Q: What does HISS give for CoPt2O6 (P-31m)?
A: The computed E_gap is 0.00 eV.

Task: estimate the TASK result for SrZnAsF (P4/nmm).
Answer: computed E_gap 1.60 eV

Q: What does DFT (r2SCAN) give for the (110) face of HfFePtAl (F-43m) (slab thickness = 6.6 Å)?
A: The computed E_gap is 0.00 eV.

Q: What does DFT (PBEsol) give for the (101) face of TaNb4Ga3 (I4/mcm) (slab thickness = 4.5 Å)?
A: The computed E_gap is 0.00 eV.

Task: estimate the HSE12s+SOC result for the (010) face of NaAuSe2 (P21/c) (slab thickness = 12.5 Å).
Answer: computed E_gap 0.67 eV

Q: What does evGW@r2SCAN give for ordered Mg0.75Zn0.25S0.5Se0.5 (Pm)?
A: The computed E_gap is 4.56 eV.

Q: What does hybrid DFT (HSE06) give for the (001) face of BaMgS2 (Pnma) (slab thickness = 6.9 Å)?
A: The computed E_gap is 3.17 eV.

Q: What does hybrid DFT (HSE06) give for ordered In0.4Ga0.4Al0.2As (I-4m2)?
A: The computed E_gap is 1.05 eV.

Q: What does DFT (PBEsol) give for the (110) face of PdSeI2 (P-1) (slab thickness = 10.7 Å)?
A: The computed E_gap is 0.59 eV.

Q: What does r2SCAN+SOC give for the (11-20) face of LaYSeS (R3m) (slab thickness = 8.0 Å)?
A: The computed E_gap is 0.00 eV.

Q: What does DFT (r2SCAN) give for Al3Sc6In2GaN12 (P-1)?
A: The computed E_gap is 1.76 eV.

Q: What does rev-vdW-DF2 give for a (110) film of YAg2In (about 10 Å thick)?
A: The computed E_gap is 0.00 eV.

Q: What does r2SCAN-L give for Mg3ZnAl3Ge2 (P-62m)?
A: The computed E_gap is 0.00 eV.

Task: estimate the hybrid DFT (HSE06) result for the (100) surface of NbWMo3 (I4mm) (6.3 Å film).
Answer: computed E_gap 0.00 eV

Q: What does rVV10 give for In5GaAs2Sb4 (Cm)?
A: The computed E_gap is 0.00 eV.

Task: estimate the BEEF-vdW result for the (010) surface of CuCdAlS3 (Cm) (7.6 Å film).
Answer: computed E_gap 1.53 eV

Task: estimate the hybrid DFT (HSE06) result for the (110) face of Pd2Au2Cu (C2/m) (slab thickness = 10.6 Å).
Answer: computed E_gap 0.00 eV

Q: What does TASK give for the (001) surface of Ca5Au2 (C2/c) (11.4 Å film)?
A: The computed E_gap is 0.00 eV.

Q: What does DFT (PBEsol) give for the (10-10) surface of RhGe4 (P3121) (3.6 Å film)?
A: The computed E_gap is 0.00 eV.
In the lab, bulk RhGe4 (hexagonal, P3121) shows a band gap of 0 eV (a metal, no gap).

Q: What does hybrid DFT (HSE06) give for the (100) face of ordered K0.2Na0.8I (Immm) (slab thickness = 6.9 Å)?
A: The computed E_gap is 3.84 eV.

Task: estimate the HISS result for the (010) face of Ba2SrTaO6 (C2/m) (slab thickness = 12.1 Å).
Answer: computed E_gap 0.00 eV

Task: estimate the hybrid DFT (HSE06) result for the (100) surface of Pd3Ag4 (Immm) (5.6 Å film).
Answer: computed E_gap 0.00 eV

Q: What does DFT (PBEsol) give for the (100) face of Nb5Sn (Cmmm) (slab thickness = 6.9 Å)?
A: The computed E_gap is 0.00 eV.

Task: estimate the PBEsol+D3(BJ) result for the (101) face of CaBi2F8 (I4/mmm) (slab thickness = 10.0 Å).
Answer: computed E_gap 4.24 eV

Task: estimate the hybrid DFT (HSE06) result for the (11-20) face of LaCoPoO6 (P312) (slab thickness = 5.2 Å).
Answer: computed E_gap 1.75 eV

Task: estimate the DFT (LDA) result for AgCuSb (P4/nmm).
Answer: computed E_gap 0.00 eV

Task: estimate the hybrid DFT (HSE06) result for the (100) face of Ba2Cu2O3 (C2/m) (slab thickness = 19.4 Å).
Answer: computed E_gap 3.22 eV

Q: What does hybrid DFT (HSE06) give for the (110) face of Mg2NiAg (Fm-3m) (slab thickness = 4.5 Å)?
A: The computed E_gap is 0.00 eV.

Task: estimate the DFT (PBEsol) result for the (10-11) surface of BaBi2O6 (P-31m) (11.1 Å film).
Answer: computed E_gap 1.17 eV
In experiments on bulk BaBi2O6 (P-31m), the optical gap is 1.93 eV (diffuse reflectance).

Q: What does N12-SX give for the (11-20) face of CsSnSbBr6 (P312) (slab thickness = 3.7 Å)?
A: The computed E_gap is 3.01 eV.

Task: estimate the hybrid DFT (HSE06) result for a (11-20) slab of ScCuO2 (t ≈ 10 Å, outermost Sc atoms replaced with Y).
Answer: computed E_gap 2.77 eV

Q: What does hybrid DFT (HSE06) give for the (10-10) face of Sc4RhPt2Zn (R-3m) (slab thickness = 5.3 Å)?
A: The computed E_gap is 0.00 eV.